We ran r²SCAN+rVV10 on a surface Pd atom (bonded to 9 Pd, and to 2 C of the adsorbate; 0.3 Å above the adsorbate-free surface's top heavy atom) beside intact adsorbed Ru(EtCp)2 on bare Pd(111) slab (θ = 0.95 nm⁻²) (remark: partly dissociated, with a bond stretched by over 18%) and found that its minimum Pd–Pd bond length is 2.71 Å, its largest bond length d(Pd–Pd) is 2.99 Å, its d_min(Pd_surf–C_ads) is 2.17 Å and its d_max(Pd–C) to the adsorbate is 2.45 Å.